Simulation summary

According to HSE, triclinic dimagnesium diborate has a theoretical least direct gap of 7.26 eV.